Computed values

Q: What does CCSD(T)//PBE0-D3(BJ) give for the gas-phase reaction Ge(iPr)4 → GeH(iPr)3 + propene (remark: not checked against measurements)?
A: The heat of reaction at 298 K (ΔH, negative if exothermic) is 96.3 kJ mol⁻¹.

Task: estimate the PW6B95-D3(BJ)//ωB97X-D3(BJ) result for the gas-phase reaction WCl5 + cyclo[CH2SiH2CH2SiH2] → W(CH2SiH2CH2SiH2Cl)Cl4 (second reactant: a molecular model of a carbosilane ring of two Si; surface modeled: a low-k organosilicate) (remark: not checked against measurements; strong spin-orbit coupling is left out).
Answer: heat of reaction ΔH at 298 K -110.3 kJ mol⁻¹

Task: estimate the CCSD(T)//PBE0-D3(BJ) result for the gas-phase reaction Al(EtCp)Cl2 → AlCl2 + EtCp (remark: not checked against measurements).
Answer: ΔH_rxn at 298 K 334.0 kJ mol⁻¹

Q: What does r2SCAN-D4//ωB97X-D3(BJ) give for the gas-phase ligand exchange Ru(EtCp)2 + Al(CH3)3 → Ru(EtCp)(CH3) + Al(EtCp)(CH3)2 (remark: not checked against measurements)?
A: The heat of reaction ΔH at 298 K is 290.9 kJ mol⁻¹.

Task: estimate the CCSD(T)//ωB97X-D3(BJ) result for GaF₃ + HI → GaF₂I + HF (gas-phase protonolysis).
Answer: heat of reaction ΔH at 298 K -50.3 kJ mol⁻¹

Task: estimate the CCSD(T)//PBE0-D3(BJ) result for the gas-phase reaction Al(CH3CH(CH3)O)I2 → Al(CH3CH(CH3)O)I + I (remark: not checked against measurements).
Answer: ΔH_rxn at 298 K 336.0 kJ mol⁻¹

Q: What does CCSD(T)//ωB97X-D3(BJ) give for the gas-phase reaction HCl + Si(NH2)4 → NH3 + SiCl(NH2)3 (second reactant: a molecular model of an amino group; surface modeled: silicon nitride) (remark: not checked against measurements)?
A: The heat of reaction ΔH at 298 K is -38.1 kJ mol⁻¹.

Task: estimate the r2SCAN+rVV10//PBE0-D3(BJ) result for the gas-phase reaction Al(dmap)Cl2 → Al(dmap)Cl + Cl (dmap: 1-dimethylamino-2-propoxide) (remark: not checked against measurements).
Answer: ΔH_rxn at 298 K 517.2 kJ mol⁻¹

Task: estimate the RPBE//PBE0-D3(BJ) result for the gas-phase reaction SiI3OCH(CH3)2 → SiI2OCH(CH3)2 + I (remark: not checked against measurements).
Answer: ΔH_rxn at 298 K 241.0 kJ mol⁻¹

Task: estimate the ωB97M-V//ωB97X-D3(BJ) result for the gas-phase ligand exchange Ru(C2H5)Cp(CO)2 + SiH2Cl2 → RuHCp(CO)2 + SiHCl2CH2CH3 (remark: not checked against measurements).
Answer: heat of reaction ΔH at 298 K -85.6 kJ mol⁻¹, ΔG_rxn (100 °C, 1 bar) -88.4 kJ mol⁻¹, ΔG_rxn (200 °C, 1 bar) -89.2 kJ mol⁻¹, ΔG_rxn (300 °C, 1 bar) -89.9 kJ mol⁻¹ and ΔG_rxn (400 °C, 1 bar) -90.7 kJ mol⁻¹

Q: What does PBE0-D3(BJ) give for the gas-phase reaction Pb(NEtMe)2 → PbH(NEtMe) + MeN=CHMe (remark: not checked against measurements)?
A: The heat of reaction at 298 K (ΔH, negative if exothermic) is 92.3 kJ mol⁻¹ and the ΔS_rxn at 298 K and 1 bar is 176 J/(mol K).

Q: What does PBE0-D3(BJ)//ωB97X-D3(BJ) give for SiCl(CH₃)₃ + AlH₃ → SiHCl(CH₃)₂ + AlH₂(CH₃) (gas-phase ligand exchange) (remark: not checked against measurements)?
A: The heat of reaction ΔH at 298 K is 7.8 kJ mol⁻¹.

Q: What does ωB97M-V//ωB97X-D3(BJ) give for InCl₃ + Si₂H₆ → InHCl₂ + SiH₃SiH₂Cl (gas-phase ligand exchange) (remark: not checked against measurements)?
A: The heat of reaction ΔH at 298 K is 0.2 kJ mol⁻¹, the ΔG_rxn (100 °C, 1 bar) is -8.8 kJ mol⁻¹, the ΔG_rxn (200 °C, 1 bar) is -11.4 kJ mol⁻¹, the ΔG_rxn (300 °C, 1 bar) is -14.2 kJ mol⁻¹ and the ΔG_rxn (400 °C, 1 bar) is -17.1 kJ mol⁻¹.

Q: What does ωB97M-V//ωB97X-D3(BJ) give for the gas-phase reaction RuO4 + Si(OH)2(OSiH3)2 → RuO3(OSi(OH)(OSiH3)2)(OH) (second reactant: a molecular model of a geminal silanol; surface modeled: silica) (remark: not checked against measurements; a species has a lower, rearranged form)?
A: The heat of reaction ΔH at 298 K is 102.0 kJ mol⁻¹, the ΔG_rxn (100 °C, 1 bar) is 165.6 kJ mol⁻¹, the ΔG_rxn (200 °C, 1 bar) is 183.6 kJ mol⁻¹, the ΔG_rxn (300 °C, 1 bar) is 201.5 kJ mol⁻¹ and the ΔG_rxn (400 °C, 1 bar) is 219.5 kJ mol⁻¹.

Task: estimate the PBE0-D3(BJ)//ωB97X-D3(BJ) result for the gas-phase abstraction Pt(CH3)2(cod) + CH3 → Pt(CH2)(CH3)(cod) + CH4 (cod: 1,5-cyclooctadiene) (remark: the same calculation in ωB97M-V missed its lab check on transition metals' reaction enthalpies).
Answer: heat of reaction ΔH at 298 K -35.9 kJ mol⁻¹

Task: estimate the r2SCAN-D4//PBE0-D3(BJ) result for the gas-phase reaction GeCl3(OMe) → GeHCl3 + HCHO (remark: not checked against measurements).
Answer: heat of reaction at 298 K (ΔH, negative if exothermic) 129.1 kJ mol⁻¹